Calculated properties

α-Dy
functional: PBE0
remark: 4f moments left out
μ_spin(Dy): 0.40 Bohr magnetons
expt.: ordered moment = 9.5 μB (hexagonal, for Dy, neutron diffraction)